{"formula": "Ag₂GeSSe₂", "sg": "Cmc2₁", "xc": "r2SCAN", "energy of formation [eV per atom]": -0.2}
{"formula": "AuSbO3", "sg": "C2/m", "xc": "r2SCAN", "energy of formation [eV per atom]": -1.0}